formula  space group  case  functional  energy of formation [eV]
PbCuK2N6O12  Fmmm  neutral antisite Pb on the K sublattice, 44-atom cell, chemical potentials of the pure elements  r²SCAN  2.58